Neutral antisite carbon on the silicon sublattice (site 2 of 4) in C5MoSi4 in #156 (40-atom cell, from the pure elements) was studied in r2SCAN, where its formation energy equals 4.26 eV.

Within PBE, neutral antisite tellurium on the platinum sublattice (next to 6 Se) in a sheet of Pt2Se3Te (24-atom cell, from the pure elements) (remark: doubtful: it includes the strain energy of another functional's geometry) is found to have a formation energy of 1.54 eV.

A neutral niobium-site vacancy in N3NbTa2 in #26 (24-atom cell, from the pure elements) was studied in BLYP (remark: doubtful: it includes the strain energy of another functional's geometry), where its formation energy equals 3.28 eV.

Within PBEsol, a neutral Ga vacancy (site 3 of 4) in In2Ga4AsSb5 in Pm (24-atom cell, from the pure elements) is found to have a formation energy of 1.50 eV.

Within SevenNet-0+D3(BJ) (machine-learned potential), a neutral tellurium-site vacancy in Ga2SeTe in #164 (32-atom cell, from the pure elements) is found to have a formation energy of 1.73 eV.

A neutral platinum-site vacancy in Hg4Pt in #229 (25-atom cell, Hg-rich) was studied in PET-OMat-S (machine-learned potential), where its formation energy equals 0.73 eV.

A neutral Mo vacancy in WMoS3Se in P3m1 (24-atom cell, from the pure elements) was studied in PBE (remark: doubtful: it includes the strain energy of another functional's geometry), where its formation energy equals 5.48 eV.

The neutral mercury self-interstitial in Hg in #191 (27-atom cell, from the pure elements) was studied in PBE, where its formation energy equals 0.31 eV.

A neutral nitrogen-site vacancy in CNNbTi in #123 (32-atom cell, from the pure elements) was studied in MACE-MPA-0 (machine-learned potential), where its formation energy equals 2.28 eV.

Within PBEsol, neutral antisite antimony on the manganese sublattice (site 2 of 2) in BiMn2O6Sb in #146 (30-atom cell, from the pure elements) is found to have a formation energy of 2.74 eV.

A neutral aluminum-site vacancy in AlGa2N4Sc in #111 (32-atom cell, from the pure elements) was studied in PBE, where its formation energy equals 8.64 eV.

A neutral interstitial hydrogen atom in AlInN8Sc6 in #10 (32-atom cell, from the pure elements) was studied in PBE, where its formation energy equals 1.00 eV.